Computed values

Q: What does MACE-MPA-0 (machine-learned potential) give for B2 AlRu (-1.2% equibiaxial strain in (001))?
A: The minimum optical phonon frequency ω_min at the Γ point (imaginary modes negative) is 297.1 1/cm.